Crystal & Space group & Functional & Remark & Energy of formation [eV per atom] \\
\hline
RbSiH$_{2}$ & C2 & optB88-vdW & - & -0.2 \\
TaNiGe & P-6m2 & hybrid DFT (HSE06) & doubtful: it includes the strain energy of another functional's geometry & -0.4 \\
Hf3NbN4 & I4/mmm & PET-OMAD-S (machine-learned potential) & - & -1.8 \\
Co4GaAlSn2 & Pmmm & MACE-MPA-0 (machine-learned potential) & - & -0.1 \\
NaMgAuF6 & P312 & SevenNet-l3i5 (machine-learned potential) & - & -2.2 \\
Al$_{3}$Ge & Fm-3m & hybrid DFT (HSE06) & - & 0.2 \\
YAu$_{2}$In$_{2}$ & I4/mmm & PET-OMat-S (machine-learned potential) & - & -0.5 \\
MgY2GeN4 & I-42m & MS2 & doubtful: it includes the strain energy of another functional's geometry & -0.9 \\
W$_{2}$GeSi$_{3}$ & C2 & hybrid DFT (HSE06) & doubtful: it includes the strain energy of another functional's geometry & -0.1 \\
LaAgOSe & P4/nmm & rMS-RPBEl & doubtful: it includes the strain energy of another functional's geometry & -2.0 \\
Be$_{4}$TeO$_{3}$ & P-43m & SCAN+rVV10 & - & -1.6 \\
W$_{5}$MoN$_{6}$ & P-62m & BEEF-vdW & - & 0.0 \\